Simulation summary

crystal & system & functional & remark & result \\
\hline
the reaction SiICH2CHCH2* → SiCH2CHCH2* + I* on Ni/Si-terminated NiSi(111) & - & harmonic transition-state theory on rev-vdW-DF2 & this method missed its lab check on barriers; a pose that displaces a surface atom is lower; the saddle has no imaginary mode on a rigid slab; the surface itself rearranges & log10 of the backward rate constant in s⁻¹ (300 °C, per site at unit coverages) 10.6 \\
aqueous conversion of [Mn(C6H5O7)(H2O)4]⁻ (octahedral, sextet, ligand bound by 2 carboxyl O, protonated at alcohol O) to [Mn(C6H5O7)(H2O)2]⁻ (trigonal bipyramidal, sextet, ligand bound by 1 alcohol OH and 2 carboxyl O, protonated at coordinated alcohol O) & balanced by liquid water; ligand, in any protonation state: citrate & ωB97M-V/SMD//B3LYP-D4 with no outer waters & not checked against measurements & standard Gibbs energy change at 25 °C -4.0 kJ/mol \\
amorphous InGaZnO_x (In/Ga/Zn molar ratio 3/1/2) & O atom (bonded to 2 In and 1 Zn; to 3 In and 1 Zn without the defect; 1.79 Å from the defect) at an O vacancy (charge +2; the missing O was bonded to 3 In; nearest metals In at 2.1 Å, In at 2.2 Å, In at 2.6 Å, In at 2.7 Å and Zn at 3.6 Å) & r2SCAN meta-GGA & not checked against measurements; a learned potential made the glass; without the cell's charged background, about 0.2 eV higher per unit of positive charge; with the core hole its sign may differ & initial-state O 1s binding-energy shift (relative to its element's mean in the defect-free film) 0.40 eV; initial-state O 1s binding-energy shift (relative to the same atom without the defect) 0.14 eV \\
NMe3 adsorbed on bare NiAl(110) & coverage 1.08 per nm², intact & vdW-DF2 & the same calculation in r2SCAN+rVV10 missed its lab check & adsorption energy (negative if bound) -0.74 eV \\
SiO2-on-Si3N4 structure & mean line of the regular O atoms inside the amorphous SiO2 in a stack & PBEsol on HSE06 geometries & one small model of the interface & standard deviation over atoms of the initial-state O 1s shift 0.14 eV \\
gas-phase electron-impact dissociative ionization e + AsO2(OH) → AsO(OH)⁺ + O + 2e & - & ωB97M-V//ωB97X-D3(BJ) & not checked against measurements; unsure, as CCSD(T) disagrees & thermochemical threshold energy at 0 K 13.19 eV \\
gas-phase dissociative electron attachment e⁻ + SnMe(NH2) → Sn(NH2) + CH3⁻ & - & B2GP-PLYP-D3(BJ)//ωB97X-D3(BJ) & not checked against measurements & thermochemical threshold energy at 0 K 2.47 eV \\
native oxide of molybdenum, modeled as amorphous MoO3 with 4.1 OH per nm² & reaction Mo(cht)(CO)3 → Mo(cht)(CO)2* + CO (Mo(cht)(CO)3 = tricarbonyl(cycloheptatriene)molybdenum), 1.46 nm² cell, gas at 10 Pa & transition-state theory on rev-vdW-DF2//r2SCAN+rVV10 & this method missed its lab check on sticking probabilities; an upper limit; from a constrained structure, not a true saddle; one patch of a glass that a learned potential made; with estimated vibrations & log10 of the reaction probability per collision (250 °C) -4.8 \\
the gas-phase ligand exchange WCl6 + SiH2I2 → WCl5I + SiH2ClI & - & ωB97X-D3(BJ) & - & W-Cl distance (reacting bond in the first reactant) 2.27 Å; W-Cl Mayer bond order (reacting bond in the first reactant) 1.17; Hirshfeld charge on the W in the first reactant 0.57 e; Si-I distance (reacting bond in the second reactant) 2.41 Å; Si-I Mayer bond order (reacting bond in the second reactant) 1.18; Hirshfeld charge on the Si in the second reactant 0.24 e \\
single F-for-O substitution in an amorphous oxide with cation composition In:Ga:Zn = 1:1:4 & at an O site originally bonded to Zn at 1.97 Å, Zn at 1.97 Å, In at 2.08 Å, In at 2.48 Å, Fermi level at the conduction band minimum, against ½F2 and ½O2 & r2SCAN meta-GGA & a learned potential made the glass; not checked against measurements; one site in one model & formation energy (charge +1) -1.46 eV \\
an isolated pair of neutral He and Ba atoms & lowest electronic state found, relative to the separate atoms & scalar-relativistic LDA & not checked against measurements & interaction energy (0.35 Å apart) 670.1 eV; interaction energy (0.4 Å apart) 486.3 eV; interaction energy (0.45 Å apart) 364.6 eV; interaction energy (0.5 Å apart) 279.6 eV; interaction energy (0.6 Å apart) 170.3 eV; interaction energy (0.7 Å apart) 106.7 eV \\
H adatom on clean α-Al2O3(0001) & coverage 0.73 per nm² & r2SCAN+rVV10 & - & deformation energy of the surface 2.18 eV; interaction energy of the deformed adsorbate and surface -3.38 eV; nonlocal dispersion term of the adsorption energy -0.04 eV; zero-point energy change on adsorption 0.33 eV; highest harmonic wavenumber of the adsorbate 3576 cm-1 \\
Si0.5Ge0.5(100)-(2×1), with one H on each dimer atom, after replacing 6.5 H per nm² by Br & 1.23 nm² cell & r2SCAN+rVV10 & one random arrangement of the alloy & mean Bader charge before the modification (surface Si bonded to 1 Br of the added atoms) 0.86 e; mean Bader charge after the modification (surface Si bonded to 1 Br of the added atoms) 0.84 e; mean length of the intact back bonds to Ge, Si before the modification (surface Si bonded to 1 Br of the added atoms) 2.398 Å; mean length of the intact back bonds to Ge, Si after the modification (surface Si bonded to 1 Br of the added atoms) 2.399 Å \\
surface reaction Mo(OH)Cl2(ads) → Mo(OH)Cl(ads) + Cl(ads) on the Mo/N-terminated (001) plane of β-Mo2N & - & optB88-vdW//rev-vdW-DF2 & the same calculation in rev-vdW-DF2 missed its lab check & activation barrier from the adsorbed reactant 0.03 eV \\
p(2×2) asymmetric-dimer reconstruction of clean Ge(100) & C atom (in C2H6N; bonded to 3 H and N; one of 2 alike) of the adsorbed product of the step Hf(NMe2)4 → Hf(NMe2)3* + NMe2*, coverage 0.78 per nm² & HSE06 ΔSCF on r2SCAN+rVV10 geometries & not checked against measurements; the product may have lower forms & core-level C 1s binding-energy shift (relative to C bonded to 3 H and N in gaseous Hf(NMe2)4) -1.02 eV \\
formation of Si(OH)2(NH2)(SiH3) and H2O from SiH(OH)(NH2)(SiH3) and H2O2 in aqueous solution & undissociated molecules at 1 mol/L in pure water, no explicit solvent & DLPNO-CCSD(T)/CBS//B3LYP-D4 plus ωB97M-V/SMD solvation & checked against only a few measurements & Gibbs energy of reaction at 25 °C -455.3 kJ/mol \\